DFT results

reaction Ru(CH2CHCHCH2)(PhEt)* → Ru(PhEt)* + CH2CHCHCH2* on Ru(0001), PhEt: ethylbenzene
functional: harmonic transition-state theory on rev-vdW-DF2
remark: this method missed its lab check on barriers; DFT didn't follow the whole path
decadic logarithm of the forward rate coefficient in s⁻¹ at 200 °C: 7.8
decadic logarithm of the forward rate coefficient in s⁻¹ at 300 °C: 8.7
decadic logarithm of the forward rate coefficient in s⁻¹ at 400 °C: 9.2
log10 of the reverse reaction rate per site in s⁻¹ at unit coverages and 300 °C: 0.7
reactive sticking coefficient at 300 °C (log10): 0.0